DFT results

According to DFT (PBEsol), In3Ga2P4As in #44 has an atomic volume of 23.7 Å³ per atom.
At the DFT (PBEsol) level, Si3Ge7C2 in Cm shows an atomic volume of 18.3 Å³ per atom.
According to GFN1-xTB (tight binding), Si5Ge3 in #215 has an atomic volume of 22.8 Å³ per atom.
At the DFT (PBEsol) level, GeSi5 in Pmma shows an atomic volume of 20.5 Å³ per atom.
At the vdW-DF level, V2WTa in #225 shows an atomic volume of 15.7 Å³ per atom.
According to DFT (PBEsol), Ga3AlP3Sb in #156 ((10-10) plane strained biaxially by -3%) has an atomic volume of 21.3 Å³ per atom.
According to PBE+D3(BJ), WSSe in #164 (uniaxially strained by +1% along [11-20]) has an atomic volume of 18.7 Å³ per atom.
According to DFT (PBEsol), CdSnPBi in #160 has an atomic volume of 30.7 Å³ per atom.
At the DFT (PBEsol) level, Ni2GeSi in Pmc21 (+1.2% biaxial strain in the (001) plane) shows an atomic volume of 12.6 Å³ per atom.
According to DFT (PBEsol), WSiC2 in R3m has an atomic volume of 11.5 Å³ per atom.
According to r2SCAN+rVV10, Zr2Ta in #156 has an atomic volume of 21.1 Å³ per atom.
At the DFT-LDA level, Sc2InGaO6 in #187 shows an atomic volume of 11.7 Å³ per atom.
At the PET-OMat-S+D3(BJ) (machine-learned potential) level, RbMgLaMoO6 in #216 shows an atomic volume of 12.6 Å³ per atom.
At the PET-MAD-S 1.6 (machine-learned potential) level, NiSnSe in P213 (-3% biaxial strain in the (111) plane) shows an atomic volume of 17.9 Å³ per atom.
According to rev-vdW-DF2, MoWTe4 in P-6m2 has an atomic volume of 25.4 Å³ per atom.
At the MACE-MPA-0 (machine-learned potential) level, InGaSb2 in #156 ((10-10) plane strained biaxially by -3.6%) shows an atomic volume of 31.5 Å³ per atom.